{"formula": "Sr₄Sn₅Si₂", "sg": "P2/m", "xc": "r2SCAN meta-GGA", "permittivity at 633 nm (ε1)": -2.0, "permittivity at 633 nm (ε2)": 17}